Q: What does r2SCAN give for triclinic AgAl<sub>8</sub>Au<sub>4</sub>Pt<sub>3</sub> (P1) (remark: doubtful: the cell and its end members may not have kept one structure)?
A: The enthalpy of mixing ΔH<sub>mix</sub> from the P-1 end members AgAuAl<sub>2</sub> and PtAuAl<sub>2</sub> is -8.756 meV/atom.